Computed values

1. Ge2Bi2Se2Te3 [Cm, No. 8]: DFT (PBEsol) calculated density 6.926 g cm⁻³, average nearest-neighbour interatomic distance 2.797 Å, a-axis length 13.32 Å, length of lattice vector b 5.935 Å, cell length c 9.321 Å, β (conventional cell) 134.1 degrees
2. TaMoO4 [P-421m, No. 113]: DFT (PBE) (remark: doubtful: it includes the strain energy of another functional's geometry) formation energy per atom -2.31 eV atom⁻¹
3. NbWSe4, 2D form, biaxially strained in plane by +0.5%: DFT (PBEsol) average nearest-neighbour interatomic distance 2.540 Å, vertical distance between the top and bottom atoms 3.387 Å, shortest W nearest-neighbour distance 2.526 Å, longest W bond length in the first coordination shell 2.548 Å
4. BeEr3VS7 [P63]: DFT (PBE) cell volume per atom 19.6 Å^3/atom
5. Si4GeC2Sn [Cm, No. 8]: r2SCAN meta-GGA DOS within ~0.4 eV of E_F 0.195 states/eV per atom
6. Cu2ZnSnS3Se [P1], +3.6% uniaxial strain along [010], other dimensions held: DFT (PBEsol) strain energy 7.427 meV/atom, applied uniaxial stress (σ > 0 for tension) 3.363 GPa
7. MgMn4S6 [R-3], -1.2% biaxial strain in the (0001) plane: DFT (PBEsol) cell volume per atom 15.0 Å^3/atom
8. NaLuO2 [I41/amd, No. 141], biaxially strained by +2.25% in the (001) plane: DFT (PBE) (remark: without LO-TO splitting) top zone-centre optical mode 446 cm^-1
9. WMoO4 [P-6m2]: r2SCAN meta-GGA (remark: doubtful: it includes the strain energy of another functional's geometry) formation energy per atom -2.05 eV atom⁻¹
10. TaNb3C2N2 [I4/mmm, No. 139], biaxially strained by -0.5% in the (001) plane: r2SCAN meta-GGA a-axis length 4.417 Å, cell length c 8.913 Å, calculated density 9.774 g cm⁻³, average nearest-neighbour interatomic distance 2.206 Å, shortest Nb nearest-neighbour distance 2.208 Å, longest Nb bond length in the first coordination shell 2.254 Å
11. WMoSe2Te2 [Cm, No. 8]: HSE06@PBE computed minimum vertical band gap 1.417 eV
12. defect pyrochlore CsW2O6, biaxially strained by +1% in the (001) plane: DFT (PBE) strain energy 1.923 meV/atom, average in-plane normal stress (+ tensile, − compressive) 2.346 GPa
13. C54 TiSi2 [Fddd], +0.75% biaxial strain in the (001) plane: PET-OMAD-S (machine-learned potential) strain energy 1.352 meV/atom, average in-plane normal stress (+ tensile, − compressive) 2.088 GPa
14. GeTiO3 [Pm-3m, No. 221]: GW (G0W0@LDA) (remark: doubtful: the step to a band edge, which was taken from another method's bands, may not hold here) computed energy band gap 3.20 eV
15. ordered Cd0.5Hg0.5S [Cm, No. 8], -1% axial strain in the [100] direction: AM05 cell volume per atom 25.4 Å^3/atom
16. ZrTa3Si2 [Pmc21, No. 26], (001) biaxial strain, ε_∥ = +3%, ε_⊥ = 0: r2SCAN meta-GGA DOS within ~0.4 eV of E_F 0.566 states/eV per atom